According to PBEsol, a (010)-oriented surface of lautite (CuAsS) in Pnma (3.8 Å thick film) has a conduction band minimum below the vacuum level of 4.99 eV.